Simulation summary

compound  space group  case  theory  result
Al2 Ca3 N4  Pnna, orthorhombic  T = 300 K  r2SCAN  lattice thermal conductivity κ_L in the a direction 4.1 W/m·K; lattice contribution to the b-axis thermal conductivity 5.2 W/m·K; c-axis lattice thermal conductivity 3.5 W/m·K
In1 N4 Ta1 Zn2  Pmn2_1, orthorhombic  T = 600 K  r2SCAN  lattice contribution to the thermal conductivity 14 W/m·K; κ_L (isotopically pure) 15 W/m·K; phonon thermal conductivity κ_ph in grains of size 100 nm 7.9 W/m·K; thermal diffusivity α (lattice only) 5.0 mm²/s; constant-volume volumetric heat capacity ρc_v 2.89 MJ/(m³ K); anharmonic phonon linewidth as a percentage of phonon frequency (weighted by heat capacity) 1.4
24R-SiC  R3m  at 600 K  r2SCAN  lattice thermal conductivity κ_L in the a direction 150 W/m·K; lattice contribution to the b-axis thermal conductivity 150 W/m·K; c-axis lattice thermal conductivity 110 W/m·K
Cl7 Cs1 Ti2  P2/c, monoclinic  T = 300 K  r²SCAN+U+rVV10  lattice contribution to the thermal conductivity 0.97 W/m·K; κ_L (isotopically pure) 0.98 W/m·K; phonon thermal conductivity κ_ph in grains of size 100 nm 0.80 W/m·K; thermal diffusivity α (lattice only) 0.65 mm²/s; constant-volume volumetric heat capacity ρc_v 1.49 MJ/(m³ K); anharmonic phonon linewidth as a percentage of phonon frequency (weighted by heat capacity) 2.8
Te4O9  R-3  at 300 K  r²SCAN+rVV10  lattice contribution to the thermal conductivity 2.9 W/m·K; κ_L (isotopically pure) 2.9 W/m·K; phonon thermal conductivity κ_ph in grains of size 100 nm 2.1 W/m·K; thermal diffusivity α (lattice only) 1.3 mm²/s; constant-volume volumetric heat capacity ρc_v 2.26 MJ/(m³ K); anharmonic phonon linewidth as a percentage of phonon frequency (weighted by heat capacity) 1.9
Ni1 O4 Ta1  I4_1md, tetragonal  T = 300 K  r²SCAN+U  lattice contribution to the thermal conductivity 8.3 W/m·K; κ_L (isotopically pure) 8.4 W/m·K; phonon thermal conductivity κ_ph in grains of size 100 nm 5.2 W/m·K; thermal diffusivity α (lattice only) 2.9 mm²/s; constant-volume volumetric heat capacity ρc_v 2.92 MJ/(m³ K); anharmonic phonon linewidth as a percentage of phonon frequency (weighted by heat capacity) 1.8
F1 La1 Te1  P6_3/mmc, hexagonal  T = 600 K  r2SCAN  lattice contribution to the thermal conductivity 2.1 W/m·K; κ_L (isotopically pure) 2.1 W/m·K; phonon thermal conductivity κ_ph in grains of size 100 nm 1.8 W/m·K; thermal diffusivity α (lattice only) 1.3 mm²/s; constant-volume volumetric heat capacity ρc_v 1.68 MJ/(m³ K); anharmonic phonon linewidth as a percentage of phonon frequency (weighted by heat capacity) 3.9
Ba5 S4 Te1  C2/m, monoclinic  T = 600 K  r²SCAN+rVV10  lattice thermal conductivity κ_L in the a direction 1.4 W/m·K; lattice contribution to the b-axis thermal conductivity 1.7 W/m·K; c-axis lattice thermal conductivity 1.5 W/m·K